We ran DFT-r2SCAN on the (100) facet of tetragonal Cu₄SiP₈ [I4₁/a] (terminated by P over Cu) and found that its position of filled surface states above the valence band edge is 0.26 eV, its energy separation of unfilled surface states below the conduction-band bottom is 0.70 eV and its tensile surface stress τ averaged over in-plane directions is 0.3 N/m.
When the (011) facet of monoclinic C₆H₈Cl₂O₄Pb₂ [P2₁/c] (terminated by Cl over Cl, half a layer of Pb, H, HO, H₅O, C, PbH, C₃O, C, CO and Cl) is calculated with r2SCAN+rVV10, the position of filled surface states above the valence band edge is 0.96 eV, the energy separation of unfilled surface states below the conduction-band bottom is 0.74 eV and the tensile surface stress τ averaged over in-plane directions is 0.0 N/m.
We ran r2SCAN+U on the (101̄1) facet of 9R-BaMnO₃ (terminated by half a layer of BaO over Ba) and found that its position of filled surface states above the valence band edge is 0.15 eV, its energy separation of unfilled surface states below the conduction-band bottom is 0.58 eV and its tensile surface stress τ averaged over in-plane directions is 0.7 N/m.
We ran DFT-r2SCAN on the (001) facet of monoclinic Ba₂UO₂(PO₄)₂ [C2/m] (terminated by O over O and Ba) and found that its position of filled surface states above the valence band edge is 0.14 eV and its tensile surface stress τ averaged over in-plane directions is 0.8 N/m.
We ran DFT-r2SCAN on the (011) facet of orthorhombic KAsO₃ [P2₁2₁2₁] (terminated by KO over KO and O) and found that its position of filled surface states above the valence band edge is 0.11 eV and its tensile surface stress τ averaged over in-plane directions is -0.1 N/m.
We ran DFT-r2SCAN on the (131) facet of orthorhombic ZnTa₂O₆ (terminated by 2 O over O) and found that its position of filled surface states above the valence band edge is 0.18 eV and its tensile surface stress τ averaged over in-plane directions is 1.8 N/m.
When the (101̄1) facet of rhombohedral Cs₃(B₁₂H₁₂)Cl [R3̄m] (terminated by half a layer of Cs₂Cl over H) is calculated with DFT-r2SCAN, the position of filled surface states above the valence band edge is 0.16 eV and the tensile surface stress τ averaged over in-plane directions is -0.2 N/m.
We ran DFT-r2SCAN on the (021) surface of K3Zr(SO4)F5·H2O [P21/c] (ending in K over H) and found that its position of filled surface states above the valence band edge is 0.20 eV and its tensile surface stress τ averaged over in-plane directions is 0.2 N/m.
We ran DFT-r2SCAN on the (01-1) surface of Ba3Sb2O6 [P-1] (ending in Ba over O) and found that its position of filled surface states above the valence band edge is 0.38 eV and its tensile surface stress τ averaged over in-plane directions is -0.1 N/m.
When the (110) facet of orthorhombic Ba(OH)₂·H₂O [Pmc2₁] (terminated by H (out of OH) over O (out of OH), OH and BaH) is calculated with r2SCAN+rVV10, the position of filled surface states above the valence band edge is 0.36 eV, the energy separation of unfilled surface states below the conduction-band bottom is 0.23 eV and the tensile surface stress τ averaged over in-plane directions is 0.3 N/m.
We ran DFT-r2SCAN on the (100) facet of cubic RuSe₂ [Pa3̄] (terminated by Se over Ru) and found that its position of filled surface states above the valence band edge is 0.20 eV and its tensile surface stress τ averaged over in-plane directions is 0.1 N/m.
When the (100) facet of tetragonal Al₂TeSe₄ [I4/m] (terminated by 2 Se over Al₂Te) is calculated with r2SCAN+rVV10, the position of filled surface states above the valence band edge is 0.10 eV, the energy separation of unfilled surface states below the conduction-band bottom is 0.20 eV and the tensile surface stress τ averaged over in-plane directions is 0.2 N/m.